Compound	Space group	System	Method	Remark	Result
cobalt disilicide (CoSi$_{2}$)	Fm$\bar{3}$m, No. 225	rhenium hopping between interstitial positions	r²SCAN	-	Bader charge of Re in the lowest-energy configuration -0.68 e; magnetic moment of the rhenium atom in the minimum-energy configuration 0 Bohr magnetons; ground-state relaxation volume 11.5 Å3; shortest Re–Si interatomic distance in the most stable configuration 2.46 Å; shortest Re–Co interatomic distance in the most stable configuration 2.65 Å
Re_W in a-Ni$_{55}$W$_{45}$	-	sample mean, one value per site	r²SCAN	a learned potential made the glass	Bader charge on the Re atom -0.29 e; Bader atomic volume of Re 16.9 Å3; Re magmom 0 Bohr magnetons; minimum interatomic distance to Re 2.51 Å